First-principles data

Crystal	Method	Barrier height Φ$_{Bn}$ [eV]
Tl(0001) on a GeO$_2$(0001) (quartz structure) substrate	r2SCAN+rVV10 with HSE06 band edges	0.187